Simulation summary

At the HSE06 hybrid DFT level, NaPuVCl6 (P-31c) shows a calculated band gap of 2.76 eV. At the HSE06 hybrid DFT level, Ba$_{2}$Pt$_{3}$SbO$_{12}$ (R$\bar{3}$m, No. 166) shows a calculated band gap of 0.00 eV. According to HSE06 hybrid DFT, RbPdInCl$_{6}$ (P312, No. 149) has a calculated band gap of 2.76 eV. According to r2SCAN meta-GGA, Ag3(AsF6)Br2 (C2/m) has a calculated band gap of 2.01 eV. According to HSE06 hybrid DFT, Li$_{2}$Ag$_{3}$NpS$_{6}$ (C2/m, No. 12) has a calculated band gap of 0.00 eV. According to HSE06 hybrid DFT, KSrP (Pnma, No. 62) has a calculated band gap of 1.96 eV. At the r2SCAN meta-GGA level, HfRuIrZn (F$\bar{4}$3m, No. 216) shows a calculated band gap of 0.00 eV. At the r2SCAN meta-GGA level, MnCu5Ga2 (P4/mmm) shows a calculated band gap of 0.00 eV. At the HSE06 hybrid DFT level, C$_{16}$H$_{8}$F$_{6}$O$_{6}$S$_{2}$ (P$\bar{1}$, No. 2) shows a calculated band gap of 2.53 eV. According to r2SCAN+rVV10, C$_{12}$H$_{11}$ClO (Cc, No. 9) has a calculated band gap of 2.24 eV. According to HSE06 hybrid DFT, CaMo(BO$_{3}$)$_{2}$ (C2/c, No. 15) has a calculated band gap of 2.09 eV. At the r2SCAN meta-GGA level, TiFe4Ni15 (P4/mmm) shows a calculated band gap of 0.00 eV. At the HSE06 hybrid DFT level, BaUNi2As2 (P-3m1) shows a calculated band gap of 0.00 eV. According to HSE06 hybrid DFT, YScAu$_{2}$Si$_{2}$ (P3m1, No. 156) has a calculated band gap of 0.00 eV. According to HSE06 hybrid DFT, C$_{11}$H$_{8}$Cl$_{2}$CuN$_{2}$O (P$\bar{1}$, No. 2) has a calculated band gap of 2.90 eV. At the HSE06 hybrid DFT level, LiCoS2 (P-3m1) shows a calculated band gap of 1.79 eV.